DFT results

Q: What does scalar-relativistic CCSD(T) give for an isolated pair of neutral Tc and Cd atoms (lowest electronic state found, relative to the separate atoms) (remark: not checked against measurements)?
A: The two-body interaction energy at 0.9 Å separation is 349.7 eV, the two-body interaction energy at 1 Å separation is 219.8 eV, the two-body interaction energy at 1.1 Å separation is 142.8 eV, the two-body interaction energy at 1.2 Å separation is 94.97 eV, the two-body interaction energy at 1.3 Å separation is 63.97 eV and the two-body interaction energy at 1.5 Å separation is 30.05 eV.

Task: estimate the scalar-relativistic PBE0 result for a neutral Ge atom interacting with a neutral Xe atom in vacuum (pair energy minus the sum of the isolated-atom energies, lowest state found) (remark: not checked against measurements).
Answer: two-body interaction energy at 2.2 Å separation 2.037 eV, two-body interaction energy at 2.4 Å separation 0.777 eV, two-body interaction energy at 2.6 Å separation 0.197 eV, two-body interaction energy at 2.8 Å separation -0.045 eV and two-body interaction energy at 3 Å separation -0.124 eV

Task: estimate the scalar-relativistic r²SCAN result for a neutral Rh atom interacting with a neutral Pt atom in vacuum (pair energy minus the sum of the isolated-atom energies, lowest state found) (remark: not checked against measurements; lacks spin-orbit coupling, which matters here).
Answer: two-body interaction energy at 1.1 Å separation 155.1 eV, two-body interaction energy at 1.2 Å separation 96.26 eV, two-body interaction energy at 1.3 Å separation 59.85 eV, two-body interaction energy at 1.4 Å separation 35.82 eV, two-body interaction energy at 1.5 Å separation 20.70 eV and two-body interaction energy at 1.6 Å separation 11.18 eV

Task: estimate the scalar-relativistic MP2 result for a neutral N atom interacting with a neutral In atom in vacuum (pair energy minus the sum of the isolated-atom energies, lowest state found) (remark: not checked against measurements).
Answer: two-body interaction energy at 0.45 Å separation 966.6 eV, two-body interaction energy at 0.5 Å separation 715.7 eV, two-body interaction energy at 0.6 Å separation 396.4 eV, two-body interaction energy at 0.7 Å separation 227.7 eV, two-body interaction energy at 0.8 Å separation 136.0 eV and two-body interaction energy at 0.9 Å separation 83.54 eV

Task: estimate the scalar-relativistic MP2 result for a neutral Tc atom interacting with a neutral Au atom in vacuum (pair energy minus the sum of the isolated-atom energies, lowest state found) (remark: not checked against measurements).
Answer: two-body interaction energy at 1.5 Å separation 26.49 eV, two-body interaction energy at 1.6 Å separation 16.83 eV, two-body interaction energy at 1.8 Å separation 5.718 eV, two-body interaction energy at 2 Å separation 0.732 eV and two-body interaction energy at 2.2 Å separation -1.534 eV

Q: What does scalar-relativistic LDA give for a neutral H atom interacting with a neutral V atom in vacuum (pair energy minus the sum of the isolated-atom energies, lowest state found) (remark: not checked against measurements)?
A: The two-body interaction energy at 1.2 Å separation is -0.835 eV and the two-body interaction energy at 1.3 Å separation is -1.837 eV.

Q: What does scalar-relativistic LDA give for the isolated neutral Hf–Hf diatomic system (pair energy minus the sum of the isolated-atom energies, lowest state found) (remark: not checked against measurements)?
A: The two-body interaction energy at 0.4 Å separation is 9838.5 eV, the two-body interaction energy at 0.45 Å separation is 6829.4 eV, the two-body interaction energy at 0.5 Å separation is 4823.2 eV, the two-body interaction energy at 0.6 Å separation is 2466.7 eV, the two-body interaction energy at 0.7 Å separation is 1313.6 eV and the two-body interaction energy at 0.8 Å separation is 738.0 eV.

Task: estimate the scalar-relativistic Hartree-Fock result for a neutral Ru atom interacting with a neutral Re atom in vacuum (pair energy minus the sum of the isolated-atom energies, lowest state found) (remark: not checked against measurements; lacks spin-orbit coupling, which matters here).
Answer: two-body interaction energy at 1.1 Å separation 140.7 eV, two-body interaction energy at 1.2 Å separation 85.63 eV, two-body interaction energy at 1.3 Å separation 52.08 eV, two-body interaction energy at 1.4 Å separation 31.83 eV, two-body interaction energy at 1.5 Å separation 19.84 eV and two-body interaction energy at 1.6 Å separation 12.95 eV

Q: What does scalar-relativistic CCSD(T) give for a neutral Fe atom interacting with a neutral Ni atom in vacuum (pair energy minus the sum of the isolated-atom energies, lowest state found) (remark: not checked against measurements)?
A: The two-body interaction energy at 0.7 Å separation is 326.6 eV, the two-body interaction energy at 0.8 Å separation is 189.5 eV, the two-body interaction energy at 0.9 Å separation is 112.3 eV, the two-body interaction energy at 1 Å separation is 67.22 eV, the two-body interaction energy at 1.1 Å separation is 40.22 eV and the two-body interaction energy at 1.2 Å separation is 24.27 eV.

Q: What does scalar-relativistic Hartree-Fock give for an isolated pair of neutral Co and Tc atoms (lowest electronic state found, relative to the separate atoms) (remark: not checked against measurements)?
A: The two-body interaction energy at 0.25 Å separation is 11738.0 eV, the two-body interaction energy at 0.3 Å separation is 7534.9 eV, the two-body interaction energy at 0.35 Å separation is 5054.3 eV, the two-body interaction energy at 0.4 Å separation is 3517.1 eV, the two-body interaction energy at 0.45 Å separation is 2505.2 eV and the two-body interaction energy at 0.5 Å separation is 1834.5 eV.

Q: What does scalar-relativistic CCSD(T) give for a neutral Ne atom interacting with a neutral Al atom in vacuum (pair energy minus the sum of the isolated-atom energies, lowest state found) (remark: not checked against measurements)?
A: The two-body interaction energy at 1.5 Å separation is 3.504 eV, the two-body interaction energy at 1.6 Å separation is 2.517 eV, the two-body interaction energy at 1.8 Å separation is 1.407 eV, the two-body interaction energy at 2 Å separation is 0.827 eV, the two-body interaction energy at 2.2 Å separation is 0.484 eV and the two-body interaction energy at 2.4 Å separation is 0.274 eV.

Task: estimate the scalar-relativistic PBE0 result for a neutral Cu atom interacting with a neutral Ta atom in vacuum (pair energy minus the sum of the isolated-atom energies, lowest state found) (remark: not checked against measurements; lacks spin-orbit coupling, which matters here).
Answer: two-body interaction energy at 1 Å separation 143.2 eV, two-body interaction energy at 1.1 Å separation 87.21 eV, two-body interaction energy at 1.2 Å separation 53.39 eV, two-body interaction energy at 1.3 Å separation 32.83 eV, two-body interaction energy at 1.4 Å separation 20.25 eV and two-body interaction energy at 1.5 Å separation 12.48 eV

Task: estimate the scalar-relativistic MP2 result for an isolated pair of neutral S atoms (lowest electronic state found, relative to the separate atoms) (remark: not checked against measurements).
Answer: two-body interaction energy at 1 Å separation 69.72 eV, two-body interaction energy at 1.1 Å separation 42.48 eV, two-body interaction energy at 1.2 Å separation 24.13 eV, two-body interaction energy at 1.3 Å separation 12.28 eV, two-body interaction energy at 1.4 Å separation 4.839 eV and two-body interaction energy at 1.5 Å separation 0.315 eV

Q: What does scalar-relativistic r²SCAN give for a neutral Ne atom interacting with a neutral Ge atom in vacuum (pair energy minus the sum of the isolated-atom energies, lowest state found) (remark: not checked against measurements)?
A: The two-body interaction energy at 0.45 Å separation is 875.7 eV, the two-body interaction energy at 0.5 Å separation is 644.6 eV, the two-body interaction energy at 0.6 Å separation is 372.8 eV, the two-body interaction energy at 0.7 Å separation is 228.8 eV, the two-body interaction energy at 0.8 Å separation is 137.8 eV and the two-body interaction energy at 0.9 Å separation is 82.00 eV.

Task: estimate the scalar-relativistic MP2 result for a neutral He atom interacting with a neutral Sc atom in vacuum (pair energy minus the sum of the isolated-atom energies, lowest state found) (remark: not checked against measurements).
Answer: two-body interaction energy at 0.05 Å separation 8562.7 eV, two-body interaction energy at 0.07 Å separation 5458.3 eV, two-body interaction energy at 0.1 Å separation 3252.1 eV, two-body interaction energy at 0.125 Å separation 2302.6 eV, two-body interaction energy at 0.15 Å separation 1717.7 eV and two-body interaction energy at 0.2 Å separation 1057.7 eV

Task: estimate the scalar-relativistic r²SCAN result for a neutral Tc atom interacting with a neutral Pt atom in vacuum (pair energy minus the sum of the isolated-atom energies, lowest state found) (remark: not checked against measurements; r2SCAN's free Tc atom has a configuration that isn't the lowest in CCSD(T); lacks spin-orbit coupling, which matters here).
Answer: two-body interaction energy at 1.8 Å separation 0.621 eV, two-body interaction energy at 2 Å separation -3.144 eV and two-body interaction energy at 2.2 Å separation -4.195 eV

Q: What does scalar-relativistic ωB97M-V give for an isolated pair of neutral Be and Hf atoms (lowest electronic state found, relative to the separate atoms) (remark: not checked against measurements; lacks spin-orbit coupling, which matters here)?
A: The two-body interaction energy at 1.3 Å separation is 10.13 eV, the two-body interaction energy at 1.4 Å separation is 7.058 eV, the two-body interaction energy at 1.5 Å separation is 5.073 eV, the two-body interaction energy at 1.6 Å separation is 3.727 eV, the two-body interaction energy at 1.8 Å separation is 1.881 eV and the two-body interaction energy at 2 Å separation is 0.482 eV.

Task: estimate the scalar-relativistic Hartree-Fock result for a neutral Ge atom interacting with a neutral Sb atom in vacuum (pair energy minus the sum of the isolated-atom energies, lowest state found) (remark: not checked against measurements).
Answer: two-body interaction energy at 0.7 Å separation 793.1 eV, two-body interaction energy at 0.8 Å separation 486.9 eV, two-body interaction energy at 0.9 Å separation 297.7 eV, two-body interaction energy at 1 Å separation 183.8 eV, two-body interaction energy at 1.1 Å separation 116.1 eV and two-body interaction energy at 1.2 Å separation 75.07 eV

Q: What does scalar-relativistic r²SCAN give for a neutral F atom interacting with a neutral Nb atom in vacuum (pair energy minus the sum of the isolated-atom energies, lowest state found) (remark: not checked against measurements)?
A: The two-body interaction energy at 0.2 Å separation is 7072.6 eV, the two-body interaction energy at 0.25 Å separation is 4433.8 eV, the two-body interaction energy at 0.3 Å separation is 2895.2 eV, the two-body interaction energy at 0.35 Å separation is 1967.0 eV, the two-body interaction energy at 0.4 Å separation is 1388.0 eV and the two-body interaction energy at 0.45 Å separation is 1012.0 eV.

Q: What does scalar-relativistic CCSD(T) give for a neutral Be atom interacting with a neutral W atom in vacuum (pair energy minus the sum of the isolated-atom energies, lowest state found) (remark: not checked against measurements)?
A: The two-body interaction energy at 0.45 Å separation is 648.0 eV, the two-body interaction energy at 0.5 Å separation is 472.7 eV and the two-body interaction energy at 0.6 Å separation is 266.7 eV.

Q: What does scalar-relativistic LDA give for an isolated pair of neutral Zr and La atoms (lowest electronic state found, relative to the separate atoms) (remark: not checked against measurements)?
A: The two-body interaction energy at 0.35 Å separation is 8534.7 eV, the two-body interaction energy at 0.4 Å separation is 5856.5 eV, the two-body interaction energy at 0.45 Å separation is 4201.8 eV, the two-body interaction energy at 0.5 Å separation is 3110.8 eV, the two-body interaction energy at 0.6 Å separation is 1772.9 eV and the two-body interaction energy at 0.7 Å separation is 1024.2 eV.

Task: estimate the scalar-relativistic CCSD(T) result for a neutral B atom interacting with a neutral Ta atom in vacuum (pair energy minus the sum of the isolated-atom energies, lowest state found) (remark: not checked against measurements; lacks spin-orbit coupling, which matters here; less sure, as one determinant describes the pair poorly).
Answer: two-body interaction energy at 1.3 Å separation 7.428 eV and two-body interaction energy at 1.4 Å separation 3.251 eV

Q: What does scalar-relativistic PBE0 give for a neutral Ca atom interacting with a neutral W atom in vacuum (pair energy minus the sum of the isolated-atom energies, lowest state found) (remark: not checked against measurements)?
A: The two-body interaction energy at 0.3 Å separation is 8431.5 eV, the two-body interaction energy at 0.35 Å separation is 5627.8 eV, the two-body interaction energy at 0.4 Å separation is 3863.2 eV, the two-body interaction energy at 0.45 Å separation is 2702.2 eV, the two-body interaction energy at 0.5 Å separation is 1936.5 eV and the two-body interaction energy at 0.6 Å separation is 1066.3 eV.

Task: estimate the scalar-relativistic PBE0 result for a neutral Li atom interacting with a neutral Pb atom in vacuum (pair energy minus the sum of the isolated-atom energies, lowest state found) (remark: not checked against measurements; lacks spin-orbit coupling, which matters here).
Answer: two-body interaction energy at 1.3 Å separation 13.10 eV, two-body interaction energy at 1.4 Å separation 9.093 eV, two-body interaction energy at 1.5 Å separation 6.243 eV, two-body interaction energy at 1.6 Å separation 4.048 eV, two-body interaction energy at 1.8 Å separation 1.256 eV and two-body interaction energy at 2 Å separation -0.221 eV

Q: What does scalar-relativistic Hartree-Fock give for a neutral Br atom interacting with a neutral Pt atom in vacuum (pair energy minus the sum of the isolated-atom energies, lowest state found) (remark: not checked against measurements)?
A: The two-body interaction energy at 0.8 Å separation is 583.9 eV, the two-body interaction energy at 0.9 Å separation is 360.1 eV and the two-body interaction energy at 1 Å separation is 224.0 eV.

Task: estimate the scalar-relativistic r²SCAN result for an isolated pair of neutral O and Se atoms (lowest electronic state found, relative to the separate atoms) (remark: not checked against measurements).
Answer: two-body interaction energy at 0.15 Å separation 9131.8 eV, two-body interaction energy at 0.2 Å separation 5240.9 eV, two-body interaction energy at 0.25 Å separation 3358.4 eV, two-body interaction energy at 0.3 Å separation 2246.8 eV, two-body interaction energy at 0.35 Å separation 1525.5 eV and two-body interaction energy at 0.4 Å separation 1064.4 eV

Q: What does scalar-relativistic LDA give for an isolated pair of neutral Na and In atoms (lowest electronic state found, relative to the separate atoms) (remark: not checked against measurements)?
A: The two-body interaction energy at 0.2 Å separation is 9761.3 eV, the two-body interaction energy at 0.25 Å separation is 5996.6 eV, the two-body interaction energy at 0.3 Å separation is 3947.9 eV, the two-body interaction energy at 0.35 Å separation is 2751.8 eV, the two-body interaction energy at 0.4 Å separation is 1972.6 eV and the two-body interaction energy at 0.45 Å separation is 1424.5 eV.

Q: What does scalar-relativistic ωB97M-V give for a neutral Ni atom interacting with a neutral Sb atom in vacuum (pair energy minus the sum of the isolated-atom energies, lowest state found) (remark: not checked against measurements)?
A: The two-body interaction energy at 0.7 Å separation is 660.8 eV, the two-body interaction energy at 0.8 Å separation is 404.8 eV, the two-body interaction energy at 0.9 Å separation is 254.8 eV, the two-body interaction energy at 1 Å separation is 159.6 eV, the two-body interaction energy at 1.1 Å separation is 98.84 eV and the two-body interaction energy at 1.2 Å separation is 61.83 eV.

Task: estimate the scalar-relativistic r²SCAN result for an isolated pair of neutral Cu and Ir atoms (lowest electronic state found, relative to the separate atoms) (remark: not checked against measurements; lacks spin-orbit coupling, which matters here).
Answer: two-body interaction energy at 1.6 Å separation 6.824 eV, two-body interaction energy at 1.8 Å separation 0.497 eV, two-body interaction energy at 2 Å separation -1.864 eV and two-body interaction energy at 2.2 Å separation -2.517 eV

Task: estimate the scalar-relativistic ωB97M-V result for a neutral Ba atom interacting with a neutral Hf atom in vacuum (pair energy minus the sum of the isolated-atom energies, lowest state found) (remark: not checked against measurements).
Answer: two-body interaction energy at 0.4 Å separation 8517.4 eV, two-body interaction energy at 0.45 Å separation 5876.0 eV, two-body interaction energy at 0.5 Å separation 4191.8 eV, two-body interaction energy at 0.6 Å separation 2287.2 eV, two-body interaction energy at 0.7 Å separation 1306.7 eV and two-body interaction energy at 0.8 Å separation 775.7 eV

Task: estimate the scalar-relativistic LDA result for a neutral Se atom interacting with a neutral I atom in vacuum (pair energy minus the sum of the isolated-atom energies, lowest state found) (remark: not checked against measurements).
Answer: two-body interaction energy at 2.2 Å separation -2.766 eV and two-body interaction energy at 2.4 Å separation -3.279 eV

Task: estimate the scalar-relativistic CCSD(T) result for a neutral Si atom interacting with a neutral Sb atom in vacuum (pair energy minus the sum of the isolated-atom energies, lowest state found) (remark: not checked against measurements).
Answer: two-body interaction energy at 1.3 Å separation 34.48 eV, two-body interaction energy at 1.4 Å separation 22.70 eV, two-body interaction energy at 1.5 Å separation 14.35 eV, two-body interaction energy at 1.6 Å separation 8.427 eV, two-body interaction energy at 1.8 Å separation 1.468 eV and two-body interaction energy at 2 Å separation -1.521 eV